DFT results

Zr$_{4}$N$_{3}$ in C2/m, monoclinic (partner: Al(111)) was studied in r2SCAN meta-GGA, where its work of adhesion to Al(111) by r2SCAN equals 2.24 J/m², its wetting ratio with Al(111) by r2SCAN equals 1.19 and its energy of the interface with Al(111) by r2SCAN equals 0.76 J/m².